First-principles data

LDA run on CSb2Ta2 [#166], freestanding sheet, thickness of 3 layers finished: DOS near E_F (about ±0.2 eV) = 0.420 states/eV per atom
SevenNet-l3i5 (machine-learned potential) run on ordered ScSe0.5S0.5 [#194], (11-20) slab, 7.3 Å slab finished: surface energy = 0.83 J m-2
r²SCAN run on famatinite-type AsCu3Se4 finished: DOS near E_F (about ±0.4 eV) = 0.346 states/eV per atom
HISS run on Sc2ZnVO6 [P1] (remark: doubtful) finished: calculated max. energy gap near E_F = 4.091 eV
r²SCAN run on BiBr6InTl2 [#146], Zn at the Tl position (Zn_Tl) (site 2 of 2), 1/8 substitution finished: ⟨d⟩ from the doped site to its 6 NNs = 3.330 angstrom, volume change per atom = -1.123 %
HSE run on BaIn [Cmcm] (remark: doubtful: it includes the strain energy of another functional's geometry) finished: enthalpy of formation = -0.51 eV/atom
N12 run on CGe2Si2Sn [#8] finished: calculated bandgap energy = 0.00 eV
GGA-PBEsol run on CuInSn [#216], (110) slab, 17.8 Å slab finished: surface energy = 0.69 J m-2